an YSn<sub>3</sub>/InGaP<sub>2</sub>(110) stack was studied in r2SCAN with HSE06 band edges (remark: this method failed its lab check), where its electron barrier equals 0.82 eV and its hole barrier equals 0.91 eV.
the 4H-SiC/a-Ge<sub>0.6</sub>Al<sub>0.4</sub>O<sub>1.1</sub>N<sub>0.47</sub> interface was studied in r2SCAN with hybrid band edges (remark: a learned potential made the glass; this method failed a lab check: barrier for electrons), where its electron barrier equals -0.175 eV.
Ta<sub>3</sub>N<sub>5</sub>(110) covered by Sb(0001) was studied in r2SCAN+rVV10 with HSE06 band edges (remark: this method failed a lab check: a barrier's change between two metals on one substrate), where its electron barrier equals 0.66 eV and its hole barrier equals 1.57 eV.
I4/mmm NbGa3(001) on P-3m1 HfS2(0001) was studied in r2SCAN+rVV10 with HSE06 band edges (remark: this method failed a lab check: a barrier's change between two metals on one substrate), where its electron barrier equals 0.21 eV and its hole barrier equals 1.64 eV.
Within r2SCAN with HSE06 band edges, a Cr<sub>3</sub>Ga/β-Ga<sub>2</sub>O<sub>3</sub>(100) stack (remark: this method failed its lab check) is found to have an electron barrier of 0.41 eV and a hole barrier of 3.78 eV.
SrTiO<sub>3</sub>(100) covered by InTe(100) was studied in r2SCAN+rVV10 with HSE06 band edges (remark: this method failed a lab check: a barrier's change between two metals on one substrate), where its electron barrier equals 1.38 eV and its hole barrier equals 1.95 eV.
Within r2SCAN with HSE06 band edges, a CoGa/InGaAs<sub>2</sub>(110) stack (remark: this method failed a lab check: a barrier's change between two contacts on one III–V crystal; this method failed a lab check: a barrier's change between two nitrides or other such compounds on Si or Ge) is found to have an electron barrier of -0.06 eV and a hole barrier of 0.57 eV.
Within r2SCAN with HSE06 band edges, a Co/ZnO(000-1) stack (remark: this method failed its lab check) is found to have an electron barrier of -0.19 eV and a hole barrier of 2.69 eV.
Within r2SCAN+rVV10 with HSE06 band edges, HgCdTe<sub>2</sub>(001) [zincblende (100)] covered by Ta<sub>4</sub>AlC<sub>3</sub>(0001) (remark: this method failed a lab check: a barrier's change between two metals on one substrate) is found to have an electron barrier of -0.40 eV and a hole barrier of 0.83 eV.
Ni(111) bonded to baddeleyite-type ZrO<sub>2</sub>(001) was studied in r2SCAN+rVV10 with HSE06 band edges, where its electron barrier equals 1.43 eV. When Ni on ZrO2 is measured, the Schottky barrier for electrons is 3.2 eV (ALD film on (100) Si, internal photoemission).
Within r2SCAN with HSE06 band edges, Zr on ZnO(10-10) (remark: this method failed its lab check) is found to have an electron barrier of -0.09 eV and a hole barrier of 2.59 eV.
Within r2SCAN with HSE06 band edges, a VIr/Ge(111) stack (remark: this method failed its lab check) is found to have an electron barrier of 0.62 eV and a hole barrier of 0.03 eV.
Within r2SCAN+rVV10 with HSE06 band edges, Ba<sub>5</sub>Sb<sub>4</sub>(201) covered by TaB<sub>2</sub>(10-11) (remark: this method failed a lab check: a barrier's change between two metals on one substrate) is found to have an electron barrier of 0.33 eV and a hole barrier of 0.38 eV.
B<sub>6</sub>As(01-12) covered by Nb(110) was studied in r2SCAN+rVV10 with HSE06 band edges (remark: this method failed a lab check: a barrier's change between two metals on one substrate), where its electron barrier equals 1.18 eV and its hole barrier equals 2.21 eV.
Within r2SCAN with HSE06 band edges, a Ni<sub>2</sub>Si/AlGaAs<sub>2</sub>(001) stack (remark: this method failed a lab check: a barrier's change between two contacts on one III–V crystal; this method failed a lab check: a barrier's change between two nitrides or other such compounds on Si or Ge) is found to have an electron barrier of 1.00 eV and a hole barrier of 0.73 eV.
a ScNi<sub>2</sub>Ga/6H-SiC(000-1) stack was studied in r2SCAN with HSE06 band edges (remark: this method failed its lab check), where its electron barrier equals 0.92 eV and its hole barrier equals 1.99 eV.
Pt(111) on SrHfO3(001) (orthorhombic perovskite structure) was studied in r2SCAN+rVV10 with HSE06 band edges, where its electron barrier equals 3.00 eV.
Within r2SCAN with HSE06 band edges, CoSi on Si(111), with segregated In (remark: this method failed its lab check) is found to have an electron barrier of 0.57 eV and a hole barrier of 0.55 eV.
Im-3m K(110) on Fddd Sc2Se3(001) was studied in r2SCAN+rVV10 with HSE06 band edges (remark: this method failed a lab check: a barrier's change between two metals on one substrate), where its electron barrier equals 0.17 eV and its hole barrier equals 1.08 eV.
a PtSi/Si(111) stack, with Ag segregation was studied in r2SCAN with HSE06 band edges (remark: this method failed its lab check), where its electron barrier equals 0.69 eV and its hole barrier equals 0.42 eV.
Within r2SCAN+rVV10 with HSE06 band edges, In(101) bonded to SnO<sub>2</sub>(100) is found to have an electron barrier of -0.84 eV.
Rh2P on c-BN(001) was studied in r2SCAN with HSE06 band edges (remark: this method failed its lab check), where its electron barrier equals 3.82 eV and its hole barrier equals 1.96 eV.
the SiGe/a-La<sub>0.7</sub>Be<sub>0.3</sub>O<sub>1.35</sub> interface was studied in r2SCAN with hybrid band edges (remark: a learned potential made the glass; this method failed its lab check), where its electron barrier equals 2.443 eV and its hole barrier equals 2.351 eV.
Within r2SCAN+rVV10 with HSE06 band edges, TiN(001) on Hf-ended SrHfO3(010) (orthorhombic perovskite structure) is found to have an electron barrier of 1.56 eV.